Simulation summary

| crystal | symmetry | system | method | HSE06 band gap of the underlying bands, including spin–orbit coupling [eV] |
|---|---|---|---|---|
| Ag2MgGeSe4 | #121 | temperature: 900, bands: hse06, carriers: holes, doping: 19 | r2SCAN's bands fitted to HSE06's (with spin-orbit coupling) | 1.13 |
| AgGaTe2 | I-42d | temperature: 600, bands: hse06, carriers: electrons, doping: 19 | r2SCAN's bands fitted to HSE06's (with spin-orbit coupling) | 1.06 |